Within r²SCAN+rVV10, monoclinic Ti3Te4 (C2/m) is found to have a largest atom-resolved magnetic moment of 1.07 μ_B, a magnetization of 0.02 T and a magnitude of the spin polarization at the Fermi level of 26 %.